tetragonal BaMgSbH [No. 129]; DFT-LDA (remark: doubtful: it includes the strain energy of another functional's geometry); energy of formation: -0.78 eV/atom
monoclinic KBiSTe [No. 11]; DFT (r2SCAN) (remark: doubtful: it includes the strain energy of another functional's geometry); energy of formation: -0.81 eV/atom
LaScAl2O6 [P4/mmm], 2 + 2 superlattice; MACE-MPA-0 (machine-learned potential); energy of formation: -3.22 eV/atom
tetragonal Ag3In [No. 139]; DFT (r2SCAN); energy of formation: -0.05 eV/atom
rhombohedral Pt2Cu3Ag3 [No. 166], 1 + 1 superlattice; DFT (r2SCAN); energy of formation: 0.01 eV/atom
hexagonal TlSb2 [No. 191]; PET-MAD-S 1.6 (machine-learned potential); energy of formation: 0.10 eV/atom
triclinic Ag2SnAsSe4 [No. 1]; optB88-vdW (remark: doubtful: it includes the strain energy of another functional's geometry); energy of formation: -0.17 eV/atom
tetragonal ordered Sn0.5Ge0.5O2 [No. 119]; RPA@r2SCAN; energy of formation: -1.76 eV/atom
trigonal ordered Ga0.5Al0.5P0.75Sb0.25 [No. 156]; DFT (PBEsol); energy of formation: -0.34 eV/atom
orthorhombic LaAuInGa2 [No. 44]; PET-MAD-S 1.6 (machine-learned potential); energy of formation: -0.68 eV/atom
trigonal TiCo2AsP [No. 164], 2 + 2 superlattice; mBEEF (remark: doubtful: it includes the strain energy of another functional's geometry); energy of formation: -0.61 eV/atom
cubic MgTiIrZn [No. 216]; SevenNet-0 (machine-learned potential); energy of formation: -0.48 eV/atom
trigonal YLu [No. 164], 2 + 2 superlattice; DFT (PBEsol); energy of formation: 0.01 eV/atom
orthorhombic ordered Ca2Pt2Zn0.5Cd0.5 [No. 59], 2 + 2 superlattice; DFT (PBEsol); energy of formation: -0.81 eV/atom
monoclinic Li3AgH4Se2S2 [No. 3], 2 + 2 superlattice; DFT (PBEsol); energy of formation: -0.55 eV/atom
tetragonal CaIrPtGe2 [No. 129]; rMS-RPBEl (remark: doubtful: it includes the strain energy of another functional's geometry); energy of formation: -0.76 eV/atom
monoclinic CuNiZn2Ge [No. 10], 1 + 1 superlattice; DFT (r2SCAN); energy of formation: -0.12 eV/atom
ScTiGe [P4/nmm]; optPBE-vdW (remark: doubtful: it includes the strain energy of another functional's geometry); energy of formation: -0.72 eV/atom
monoclinic ScGaGeTe [No. 10], 1 + 1 superlattice; DFT-LDA (remark: doubtful: it includes the strain energy of another functional's geometry); energy of formation: -0.46 eV/atom
MoPt3 [Pm-3m]; SCAN+rVV10 (remark: doubtful: it includes the strain energy of another functional's geometry); energy of formation: -0.23 eV/atom
hexagonal ScAlTe2 [No. 187], 2 + 2 superlattice; PET-OMat-S (machine-learned potential); energy of formation: -0.66 eV/atom
cubic Rh3Ni [No. 221]; MACE-MPA-0 (machine-learned potential); energy of formation: 0.04 eV/atom
orthorhombic YbNiPtAs2 [No. 67], 1 + 1 superlattice; DFT (r2SCAN) (remark: doubtful); energy of formation: -0.72 eV/atom
BaSiGe [P2/m], 1 + 1 superlattice; DFT (r2SCAN); energy of formation: -0.50 eV/atom
HfVS4 [P-3m1]; DFT (PBEsol) (remark: doubtful: it includes the strain energy of another functional's geometry); energy of formation: -1.25 eV/atom
orthorhombic ordered YCo2Si0.5Ge0.5 [No. 38], 1 + 1 superlattice; DFT (r2SCAN) (remark: doubtful); energy of formation: -0.47 eV/atom
cubic LiAu2 [No. 227]; PET-MAD-S 1.6 (machine-learned potential); energy of formation: -0.34 eV/atom
tetragonal ordered FeCo2Al0.5Ga0.5 [No. 123], 1 + 1 superlattice; DFT (PBEsol); energy of formation: -0.30 eV/atom
Ba2LiCuAs2 [C2/m], 1 + 1 superlattice; PET-MAD-S 1.6 (machine-learned potential); energy of formation: -0.96 eV/atom
orthorhombic PtSnO [No. 29]; MACE-MPA-0 (machine-learned potential); energy of formation: -0.69 eV/atom
monoclinic ordered Hf0.5Zr0.5TiGe [No. 11], 2 + 2 superlattice; rSCAN (remark: doubtful: it includes the strain energy of another functional's geometry); energy of formation: -0.78 eV/atom
Ba8PbGeP2 [P4/mmm], 1 + 1 superlattice; hybrid DFT (HSE06); energy of formation: -0.75 eV/atom